Au, Mo–vacancy pair moving on the Au sublattice, path: the lowest for long-range travel by GGA-PBEsol (remark: it may have changed its form; this method missed its lab check) => E_m at -2% biaxial (111) in-plane strain, most favourable orientation 1.669 eV